DFT results

Task: estimate the r²SCAN result for o-PRuZr.
Answer: resistivity times mean free path along worst axis 22.5 ×10⁻¹⁶ Ω m²

Task: estimate the r²SCAN result for YbHgPb (P63/mmc).
Answer: mean Bader charge (Yb) 1.30 e, mean Bader charge (Hg) -0.75 e and mean Bader charge (Pb) -0.54 e